Formula & Symmetry & Case & Theory & Vacuum work function [eV] \\
\hline
Al2Ru2LaB (101) & P4/mmm & top layer RuB, then Al & DFT (r2SCAN) & 4.55 \\
Al6PtLa2Si4 (10-11) & R-3m & top layer La, then Al & DFT (r2SCAN) & 3.36 \\
SrPdPt & Imma & (001) surface, ending in half a plane of Pd over Sr & DFT (r2SCAN) & 3.10 \\
SnAg2Sr2 (001) & C2/c & top layer 2 Ag, then Sr & DFT (r2SCAN) & 3.66 \\